Calculated properties

1. Ru (P63/mmc), solute Mn on the (0001) surface, unreconstructed, with the A step (close-packed, with a square microfacet), on the vicinal (01-19) surface with terraces 10.5 Å wide on average, between A and B steps in turn, one Mn per 8.1 Å of step, with Mn in place of a step-edge Ru atom: RPBE on rescaled PBEsol geometries Mn magnetic moment 3.6 μB